* a-InGaZnO (In:Ga:Zn = 1:2:1), O atom (bonded to 3 Ga; 3.32 Å from the defect) at an O vacancy holding two H (charge 0; as two H on metals; the missing O was bonded to 3 In; nearest metals In at 2.1 Å, In at 2.1 Å, In at 2.1 Å, Ga at 3.2 Å and Zn at 3.7 Å): r2SCAN (remark: not checked against measurements; a learned potential made the glass; with the core hole its sign may differ) initial-state O 1s binding-energy shift (relative to its element's mean in the defect-free film) 0.73 eV, initial-state O 1s binding-energy shift (relative to the same atom without the defect) 0.06 eV
* A-La2O3, substitutional fluorine on the oxygen site, charge 0, spin 1/2, on the O site with 6 La at a mean 2.73 Å, about C3v symmetry, nucleus: F with 6 La at 2.79 to 2.84 Å and 6 O at 3.08 to 3.11 Å, part of the defect, 5.04 Å from the atom with the most spin: PBEsol on HSE06 geometries (remark: this charge is never the stable one; the defect's images may have set the spin's place; in a test radical the isotropic part was over 25% off the all-electron value) isotropic ¹⁹F hyperfine coupling a -0.76 MHz, axial ¹⁹F hyperfine coupling b (A∥ = a + 2b) 1.84 MHz
* the gas-phase oxidative addition RhCl(CO)2 + HI → RhHClI(CO)2: transition-state theory with Eckart tunneling on PW6B95-D3(BJ)//ωB97X-D3(BJ) (remark: the same calculation in ωB97M-V missed its lab check on rates; in ωB97M-V at 300 °C it's limited by collisions, so only an upper bound; overstated, as the saddle lies below the reactants; may be far slower at low pressure) log10 of the rate constant in cm³ molecule⁻¹ s⁻¹ (100 °C, high-pressure limit) -9.6, log10 of the rate constant in cm³ molecule⁻¹ s⁻¹ (200 °C, high-pressure limit) -9.6, log10 of the rate constant in cm³ molecule⁻¹ s⁻¹ (300 °C, high-pressure limit) -9.6, log10 of the rate constant in cm³ molecule⁻¹ s⁻¹ (400 °C, high-pressure limit) -9.7
* bare RuAl(110), surface Ru atom (bonded to 6 Al and 4 Ru, and to 2 C of the adsorbate; 0.2 Å above the adsorbate-free surface's top heavy atom) beside intact adsorbed NiCp2, coverage 1.00 per nm²: PBEsol ΔSCF on r²SCAN+rVV10 geometries (remark: its lab check passed, but had no case like this; partly dissociated, with a bond stretched by over 18%) core-level Ru 3d5/2 binding-energy shift (relative to the substrate's own line) 0.26 eV
* a-InGaZnO (In:Ga:Zn = 2:1:1), In atom (bonded to 5 O at 2.07 to 2.28 Å), defect-free quenched configuration #4: HSE06 on r²SCAN geometries (remark: such values missed their lab check, which had only other elements; a learned potential made the glass) quadrupole coupling C_Q of ¹¹⁵In -207 MHz
* ZrN [Fm-3m], random distribution of Cl on the N sublattice, 2.9 defects per 100 lattice sites, i.e. 6% of the N sublattice: PBEsol density of states at the Fermi level 0.34 states/(eV atom)
* vacant O site near the boundary between non-crystalline Al2O3 and non-crystalline InGaZn4O7, 6.7 Å into the amorphous InGaZn4O7 from interface 2, total charge +1, reaction: H in the O vacancy → the vacancy + H on a nearby anion: r2SCAN (remark: one path at one site in one model; the products have a lower arrangement; only H's modes are counted; not checked against measurements) zero-point correction to the forward barrier (with hydrogen) -0.061 eV, zero-point correction to the forward barrier (with deuterium) -0.043 eV, zero-point correction to the reverse barrier (with hydrogen) -0.189 eV, zero-point correction to the reverse barrier (with deuterium) -0.134 eV, zero-point correction to the reaction energy (with hydrogen) 0.128 eV, zero-point correction to the reaction energy (with deuterium) 0.091 eV
* an isolated pair of neutral Au and Tl atoms, lowest electronic state found, spin-unrestricted: scalar-relativistic LDA (remark: unlike r2SCAN's) net number of unpaired spins (0.5 Å apart) 2
* Mo_Ti defect 4.7 Å beneath the Si-terminated (111) surface of C54-TiSi2, cell edges a₀ < b₀ < c₀: RPBE on rescaled rev-vdW-DF2 geometries (remark: the same calculation in rev-vdW-DF2 missed its lab check on pure metals; the clean surface is partly reconstructed) substitution energy (Mo taken from solid Mo, Ti returned to solid Ti) 0.30 eV
* bare Si(100) p(2×2) surface with tilted dimers, Si atom (bonded to 2 C and 2 Cl) of intact adsorbed SiMe2Cl2, 0.85 nm⁻² coverage: HSE06 ΔSCF on r²SCAN+rVV10 geometries (remark: its lab check passed, but had no case like this; at best metastable, as a reacted form is lower; less sure, as electrons probably drifted into a level that the hole pulls down) core-level Si 2p3/2 binding energy (from the vacuum level of the adsorbate-free surface, calibrated to one measured line) 107.79 eV, core-level Si 2p3/2 binding-energy shift (relative to the substrate's own line) 3.49 eV
* atomic Cl adsorbed on GaN(0001), with three F for every four top Ga atoms, adsorbate density 0.95 nm^-2: RPBE-D3//r²SCAN+rVV10 (remark: not checked against measurements; a self-trapped state could be lower; the gap nearly closes, so it's sensitive to the cell and method; the slab has an unscreened polarization field; a bond of the surface opens) adsorption energy (negative if bound) -1.51 eV, adsorption energy (against half a free Cl2 molecule) -0.22 eV
* gaseous Ta(NEtMe)⁻, quartet, anion of: (ethylmethylamido)tantalum: ωB97X-D3(BJ) Ta-N distance 2.014 Å